Calculated properties

Q: What does PBE give for ordered Si₀.₅Ge₀.₃₇₅Sn₀.₁₂₅ (Pm) (+1.5% biaxial strain in the (100) plane)?
A: The strain energy Es is 5.266 meV/atom and the mean in-plane stress (negative in compression) is 2.397 GPa.

Task: estimate the SevenNet-0 (machine-learned potential) result for orthorhombic ZnGeN₂ (+2.4% biaxial strain in the (010) plane).
Answer: strain energy Es 12.23 meV/atom and mean in-plane stress (negative in compression) 6.863 GPa